Simulation summary

Formula	Case	Theory	Remark	Thermochemical reaction threshold ΔE(0 K) [eV]
gas-phase dissociative ionization e⁻ + Ta(CH2Ph)Cl4 → TaCl4⁺ + CH2Ph + 2 e⁻	-	PBE0-D3(BJ)//ωB97X-D3(BJ)	not checked against measurements	9.12
ionizing collision of an electron with a free FeI(CO)$_{2}$ molecule producing Fe(CO)$_{2}$ + I⁺ + 2e	-	B2GP-PLYP-D3(BJ)//ωB97X-D3(BJ)	not checked against measurements; the double hybrid and the other functionals disagree; includes a large, rough spin-orbit shift; spin-contaminated	12.71
gas-phase dissociative electron attachment e⁻ + ZnCl(iPr-amd) → ZnCl + iPr-amd⁻	iPr-amd: N,N'-diisopropylacetamidinato	PBE0-D3(BJ)//ωB97X-D3(BJ)	not checked against measurements	1.90
gas-phase dissociative ionization e⁻ + AlCl2(SMe) → AlCl(SMe)⁺ + Cl + 2 e⁻	-	r2SCAN-D4//ωB97X-D3(BJ)	not checked against measurements	12.27
gas-phase ion-pair formation e⁻ + (SiMe2OMe)2O → CH3OSi(CH3)2OSi(CH3)2OCH2⁺ (rearranged) + H⁻ + e⁻	parent molecule: 1,3-dimethoxytetramethyldisiloxane	ωB97M-V//ωB97X-D3(BJ)	not checked against measurements	8.97
production of SiH$_{3}$⁻ plus In(SiH$_{3}$) by dissociative attachment of a free electron to vapor-phase In(SiH$_{3}$)$_{2}$	-	CCSD(T)//ωB97X-D3(BJ)	not checked against measurements	-0.19
dissociative attachment process e + SiHBr → Br⁻ + SiH in the gas phase	-	r2SCAN-D4//ωB97X-D3(BJ)	not checked against measurements	0.45
the gas-phase dissociative ionization e⁻ + SiF2Br2 → SiFBr2 + F⁺ + 2 e⁻	-	CCSD(T)//ωB97X-D3(BJ)	not checked against measurements	24.01
I⁻ + SnClI$_{2}$⁺ ion-pair channel of gas-phase SnClI$_{3}$ under electron impact	-	ωB97M-V//ωB97X-D3(BJ)	not checked against measurements	7.31
the gas-phase dissociative electron attachment e⁻ + P(vinyl)3 → P(vinyl)2 + C2H3⁻	-	B2GP-PLYP-D3(BJ)//ωB97X-D3(BJ)	not checked against measurements	2.56
the gas-phase dissociative ionization e⁻ + GaMe(SMe) → GaMe⁺ + SMe + 2 e⁻	-	B2GP-PLYP-D3(BJ)//ωB97X-D3(BJ)	not checked against measurements	9.61
gas-phase ion-pair formation e⁻ + Te(vinyl) → Te⁻ + C2H3⁺ + e⁻	-	ωB97M-V//ωB97X-D3(BJ)	not checked against measurements	9.21
O$_{2}$CH⁻ + Sn DEA channel of gaseous Sn(O$_{2}$CH)	-	B2GP-PLYP-D3(BJ)//ωB97X-D3(BJ)	not checked against measurements; an atom's spin-orbit lowering may be too small	0.66
gas-phase dissociative electron attachment e⁻ + AsH(NHMe)2 → As(NHMe)2⁻ + H	-	PBE0-D3(BJ)//ωB97X-D3(BJ)	not checked against measurements	2.10
gas-phase dissociative ionization e⁻ + AcOMe → CH3OC(O)CH2 + H⁺ + 2 e⁻	parent molecule: methyl acetate	PBE0-D3(BJ)//ωB97X-D3(BJ)	-	17.67
gas-phase ion-pair formation e⁻ + MoO2EtCl → Mo(O)EtCl⁺ + O⁻ + e⁻	-	CCSD(T)//ωB97X-D3(BJ)	not checked against measurements; some of this molecule's thresholds have a large triples correction	12.67
dissociative electron ionisation of isolated AlH(OSiH$_{3}$) (products: AlH, rearranged SiH$_{3}$O⁺, 2 e⁻)	-	r2SCAN-D4//ωB97X-D3(BJ)	not checked against measurements	10.85
the gas-phase ion-pair formation e⁻ + NbF4Cl → NbF4⁺ + Cl⁻ + e⁻	-	ωB97M-V//ωB97X-D3(BJ)	not checked against measurements	8.19
gas-phase dissociative ionization e⁻ + Si(OEt)3 → Si(OEt)2 + OEt⁺ (rearranged) + 2 e⁻	-	r2SCAN-D4//ωB97X-D3(BJ)	not checked against measurements	9.32
dissociative electron ionization of gaseous C$_{5}$F$_{10}$O to a weakly bound CF$_{3}$C(O)C(CF$_{3}$)$_{2}$⁺ complex plus F and 2e⁻	parent molecule: perfluoro(3-methyl-2-butanone)	ωB97M-V//ωB97X-D3(BJ)	-	12.15
gas-phase dissociative ionization e⁻ + SiH2(NMe2) → SiH2 + NMe2⁺ + 2 e⁻	-	PBE0-D3(BJ)//ωB97X-D3(BJ)	not checked against measurements; a ground state's spin is unsure; the ion is taken intact, though it has a lower isomer	11.76
the gas-phase dissociative electron attachment e⁻ + Si(O)H2 → SiH2⁻ + O	-	ωB97M-V//ωB97X-D3(BJ)	not checked against measurements	5.21
gas-phase dissociative attachment (e + HfCl(NH$_{3}$) → NH$_{3}$ + HfCl⁻)	-	ωB97M-V//ωB97X-D3(BJ)	not checked against measurements	0.74
gas-phase dissociative ionization e⁻ + B(OMe) → B⁺ + OCH3 + 2 e⁻	-	r2SCAN-D4//ωB97X-D3(BJ)	not checked against measurements	14.81